cubic NaCl (Fm-3m) (under uniaxial tension along [100], all other stress components relaxed) was studied in r²SCAN (remark: past the first instability in r2SCAN), where its transverse strain perpendicular to the loading direction and to [010] at 14.4% tensile strain equals -1.7 %, its transverse strain perpendicular to the loading direction and to [010] at 15% tensile strain equals -1.7 %, its transverse strain perpendicular to the loading direction and to [010] at 15.6% tensile strain equals -1.8 %, its transverse strain perpendicular to the loading direction and to [010] at 16.2% tensile strain equals -1.8 %, its transverse strain perpendicular to the loading direction and to [010] at 17.5% tensile strain equals -2.0 % and its transverse strain perpendicular to the loading direction and to [010] at 20% tensile strain equals -2.1 %.
Within HSE06, a defect pair of substitutional Mg on the Si site and a native C interstitial in 4H-SiC (4H polytype, charge +1, spin 1/2, on the quasi-cubic site of Si, about Cs symmetry, nucleus: Si with 4 C at 1.87 to 1.88 Å, 2.52 Å from the atom with the most spin, mean of 2 alike) (remark: the isotropic part lacks core polarization) is found to have a ²⁹Si A-tensor principal component of least magnitude of -41.6 MHz, a ²⁹Si hyperfine parameter A2 (principal values ordered by magnitude) of -42.2 MHz and a largest-magnitude principal component of A(²⁹Si) of -47.7 MHz.
Within harmonic transition-state theory on rev-vdW-DF2, dissociation of adsorbed H2 into 2 adsorbed H on Rh(111) precovered with 2.5 N,N'-dimethylacetamidinate per nm² (1.57 nm² cell, Me-amd: N,N'-dimethylacetamidinate) (remark: this method missed its lab check on clean surfaces' barriers) is found to have a lg(k_rev/s⁻¹) at 300 °C, site-normalised, unit coverages of 7.6 and a common logarithm of the reaction probability per surface collision from the gas phase at 300 °C, layer blocking not included of 0.0.
Within HSE06 + one-dimensional multiphonon theory, Si on Al's site next to a vacancy of N in wurtzite AlN (P63mc) (net spin 1 μB at charge -1 and 0 μB at charge -2, in a metastable form at charge -1) (remark: one charge is never the lowest (negative U); such values missed their lab check badly, and real capture can be far faster) is found to have a direct multiphonon electron capture cross-section at 300 K, charge state -1 of 2.6e-18 cm², a direct multiphonon electron capture cross-section at 150 K, charge state -1 of 6.4e-19 cm², a direct multiphonon electron capture cross-section at 450 K, charge state -1 of 4.7e-18 cm², an electron trapping coefficient at 300 K via direct multiphonon emission, trap charge state -1 prior to capture of 5.6e-11 cm³/s and an Eσ for electron capture near 300 K, initial charge state q = -1 of 0.04 eV.
the aqueous equilibrium [GeF(H2O)2]⁺ + F⁻ ⇌ [GeF2(H2O)] + H2O was studied in ωB97M-V/SMD//B3LYP-D4 with 12 explicit outer waters (remark: this method missed its lab check; the method's mean absolute error on like measurements is 2.5 log units), where its binding constant expressed as log10 K at 25 °C equals 5.7 and its standard reaction Gibbs energy at 25 °C equals -32.6 kJ mol⁻¹.
Within HSE06 ΔSCF on r²SCAN+rVV10 geometries, a surface Ti atom (bonded to 5 O, and to C of the adsorbate; 1.5 Å below the adsorbate-free surface's top heavy atom) beside intact adsorbed 1,3-dimethylimidazol-2-ylidene on hydroxyl-covered anatase TiO2(001) with a terminal OH density of 4.7 × 10¹⁴ cm⁻² (coverage 0.78 × 10¹⁴ cm⁻²) (remark: the real surface's full reconstruction is left out; at best metastable, as a reacted form is lower; less sure for a transition metal in a compound) is found to have a Ti 2p3/2 chemical shift referenced to the substrate's own Ti 2p3/2 line of -0.25 eV.
Within HSE06 ΔSCF on r²SCAN geometries, a Ga atom (with a share of the trapped electrons; neighbours O at 1.86, 1.89 and 1.90 Å; nearest metal In at 2.62 Å; 4.11 Å from the defect) at interstitial H (charge -1; as a hydroxyl; nearest metals Ga at 2.3 Å, Ga at 2.7 Å, Ga at 2.7 Å, Ga at 2.7 Å and In at 2.8 Å) in amorphous indium gallium oxide with an atomic In:Ga ratio of 1:5 (remark: not checked against measurements; a learned potential made the glass; metals trap two of the electrons, and in HSE06 such forms are almost never as stable as charge +1; includes a lasting rearrangement of the glass; without the cell's charged background, about 0.2 eV higher per unit of positive charge) is found to have a Ga 2p core-level shift (CLS) from the mean Ga binding energy in the pristine film of -0.48 eV.
Within HSE06 on r²SCAN+rVV10 geometries, a free-standing ZrO2 slab (parent phase: tetragonal P42/nmc, orientation: (001), cation layers: 6) (indices based on a 3.6 × 3.6 × 5.2 Å unit cell, F substituted for 1 O per 26 Å² on each face, 2 F per O removed) (remark: not checked against measurements; the film left that phase as it relaxed, and what it became depends on the search) is found to have a surface excess energy per unit area, averaged over the top and bottom surfaces and referenced to the crystal and free HF and H2O at 0 K of -0.394 J m-2 and an energy with respect to the bulk monoclinic (P21/c) phase and isolated HF and H2O molecules at 0 K of -10.5 meV per cation.
Within ωB97X-D3(BJ), an intermediate formed when Ti(CH3)Cl3 undergoes gas-phase ligand exchange with Al(C2H5)3 to yield Ti(C2H5)(CH3)Cl2 and Al(C2H5)2Cl (spin multiplicity 1, containing both the breaking and the forming bonds) is found to have a separation of the aluminum and chlorine atoms between which the reaction forms a bond of 2.23 Å and a bond order (Mayer) of the Al–Cl bond formed on going from reactants to products of 0.72.
Within ωB97M-V/SMD//B3LYP-D4, the oxidative reaction of CH3C(O)OOH with the Si–H bond of SiH(SiH3)(OH)–H (a molecular model of silicon) in aqueous medium (with 3 extra water molecules treated explicitly, 1 mol L⁻¹ etchant, oxidation via a multistep mechanism) (remark: this method missed its lab check) is found to have an electronic part (gas phase) of the Gibbs activation barrier at 25 °C of 59.8 kJ mol⁻¹, an implicit solvation contribution to the free energy barrier at 25 °C of -13.8 kJ mol⁻¹, a ΔZPE term of the free-energy barrier ΔG‡ at 25 °C of 1.0 kJ mol⁻¹, a thermal enthalpy contribution to the Gibbs free energy of activation at 25 °C of -0.1 kJ mol⁻¹ and a contribution of the entropy of activation to ΔG‡ at 25 °C (−TΔS‡) of 51.2 kJ mol⁻¹.
Within LAK on r²SCAN geometries, an O atom (bonded to 1 In, 1 Ga and 2 Zn; 3.61 Å from the defect) at an O vacancy holding one H (charge -1; as H on metal; the missing O was bonded to 3 Ga; nearest metals Ga at 1.7 Å, Ga at 2.0 Å, Ga at 2.2 Å, Ga at 3.0 Å and Zn at 3.3 Å) in amorphous InGaZnO4 (cooled at 3 K/ps) (remark: such values missed their lab check; a learned potential made the glass; metals trap two of the electrons, and in HSE06 such forms are almost never as stable as charge +1) is found to have a nuclear quadrupole coupling constant C_Q of ¹⁷O of -2.54 MHz.
An In atom (bonded to 5 O; 3.19 Å from the defect) (the higher in coupling of 2 such) at interstitial H (charge +1; as a hydroxyl; nearest metals In at 2.5 Å, In at 2.6 Å, In at 2.7 Å, In at 2.8 Å and In at 3.2 Å) in amorphous indium zinc oxide with an atomic In:Zn ratio of 5:1 was studied in HSE06 on r²SCAN geometries (remark: such values missed their lab check, which had only other elements; a learned potential made the glass), where its ¹¹⁵In C_Q equals 312 MHz.